| formula | space group | case | functional | result |
|---|---|---|---|---|
| rhombohedral strontium calcium tin sulfide (Sr3Ca3SnS8) | R-3m | p-type transport | r²SCAN + SOC | maximum power factor divided by relaxation time at room temperature with a Seebeck coefficient magnitude of at least 100 μV/K 11 ×10¹⁰ W/(m K² s) |
| IrSF | P3m1 | holes | HSE06 + SOC | maximum S²σ/τ at room temperature 5.0 ×10¹⁰ W/(m K² s); maximum S²σ/τ at 600 K 13 ×10¹⁰ W/(m K² s); maximum S²σ/τ at 900 K 24 ×10¹⁰ W/(m K² s) |
| monoclinic mercury cadmium telluride (Hg2CdTe3) | Cc | p-type transport | HSE06 + SOC | maximum S²σ/τ at room temperature 4.6 ×10¹⁰ W/(m K² s); maximum S²σ/τ at 600 K 13 ×10¹⁰ W/(m K² s); maximum S²σ/τ at 900 K 25 ×10¹⁰ W/(m K² s) |
| LiSr2NH2 | Pnma | electrons | r²SCAN + SOC | maximum power factor divided by relaxation time at room temperature with a Seebeck coefficient magnitude of at least 100 μV/K 10 ×10¹⁰ W/(m K² s) |